Simulation summary

DFT-PBEsol gives triclinic Ba₄SnGe₃O₁₂ (space group P1, triclinic) a longitudinal sound velocity vl (polycrystalline) of 4.052 km/s, a transverse acoustic velocity vT in polycrystalline form of 2.102 km/s and a Debye temperature from elastic constants of 272.2 K.
PET-MAD-S 1.6+D3(BJ) (machine-learned potential) predicts that cubic francium thallium indium bromide Fr₂TlInBr₆ (space group Fm3̄m, cubic) has a longitudinal sound velocity vl (polycrystalline) of 2.352 km/s, a transverse acoustic velocity vT in polycrystalline form of 1.127 km/s and a Debye temperature from elastic constants of 111.9 K.
DFT-PBEsol predicts that rhombohedral hafnium indium nitride Hf₂InN (space group R3̄m, rhombohedral) has a longitudinal sound velocity vl (polycrystalline) of 4.692 km/s, a transverse acoustic velocity vT in polycrystalline form of 2.670 km/s and a Debye temperature from elastic constants of 347.5 K.
MACE-MPA-0 (machine-learned potential) predicts that cubic TiVMoCu intermetallic (space group F4̄3m, cubic) has a longitudinal sound velocity vl (polycrystalline) of 5.453 km/s, a transverse acoustic velocity vT in polycrystalline form of 2.593 km/s and a Debye temperature from elastic constants of 358.3 K.
DFT-PBEsol predicts that tetragonal magnesium beryllium mercury telluride Mg₂BeHgTe₄ (space group P4̄2m, tetragonal) has a longitudinal sound velocity vl (polycrystalline) of 3.490 km/s, a transverse acoustic velocity vT in polycrystalline form of 1.754 km/s and a Debye temperature from elastic constants of 187.6 K.
MACE-MPA-0 (machine-learned potential) gives cubic tin manganese oxide Sn₃MnO (space group Pm3̄m, cubic) a longitudinal sound velocity vl (polycrystalline) of 4.080 km/s, a transverse acoustic velocity vT in polycrystalline form of 1.909 km/s and a Debye temperature from elastic constants of 231.0 K.
DFT-PBEsol predicts that orthorhombic K₂Ca₂I₅Br (space group Amm2, orthorhombic) has a longitudinal sound velocity vl (polycrystalline) of 2.707 km/s, a transverse acoustic velocity vT in polycrystalline form of 1.471 km/s and a Debye temperature from elastic constants of 146.0 K.
DFT-PBEsol predicts that monoclinic cesium rubidium lithium chloride CsRbLi₄Cl₆ (space group C2/m, monoclinic) has a longitudinal sound velocity vl (polycrystalline) of 3.814 km/s, a transverse acoustic velocity vT in polycrystalline form of 2.068 km/s and a Debye temperature from elastic constants of 241.3 K.
DFT-PBEsol gives orthorhombic ScNi₅ intermetallic (space group Cmmm, orthorhombic) a longitudinal sound velocity vl (polycrystalline) of 5.949 km/s, a transverse acoustic velocity vT in polycrystalline form of 3.102 km/s and a Debye temperature from elastic constants of 456.7 K.
PBEsol+D3(BJ)-ATM gives Al3InPAsSb2 (space group Amm2) a longitudinal sound velocity vl (polycrystalline) of 4.924 km/s, a transverse acoustic velocity vT in polycrystalline form of 2.672 km/s and a Debye temperature from elastic constants of 300.8 K.
MACE-MPA-0 (machine-learned potential) predicts that cubic Mo₃Co intermetallic (space group Pm3̄n, cubic) has a longitudinal sound velocity vl (polycrystalline) of 6.227 km/s, a transverse acoustic velocity vT in polycrystalline form of 3.042 km/s and a Debye temperature from elastic constants of 415.6 K.
hybrid DFT (HSE06) predicts that tetragonal PdAuNi₂Sn₈ intermetallic (space group I4/mmm, tetragonal) has a longitudinal sound velocity vl (polycrystalline) of 3.788 km/s, a transverse acoustic velocity vT in polycrystalline form of 1.762 km/s and a Debye temperature from elastic constants of 211.1 K.